Calculated properties

* Ag2PbGeO4 in I222, No. 23, at 4 GPa: r2SCAN largest Ag–ligand distance in the first coordination shell 2.318 angstrom, volumetric strain -3.912 %